First-principles data

Formula  System  Functional  Remark  Vertical level above valence band of monolayer WSe2 (charge 0 to +1) [eV]  Relaxation energy after the vertical transition (charge 0 to +1) [eV]  Mass-weighted displacement ΔQ between the charge states (+1/0) [amu^½ Å]
an O vacancy near the interface of amorphous Al2O3 on monolayer WSe2  4.3 Å into the amorphous Al2O3 from interface 2, at a site bonded to 3 Al  HSE06+D3(BJ)  one site in one model; a metastable level; this method missed its lab check; includes rebonding  -0.44  1.71  6.2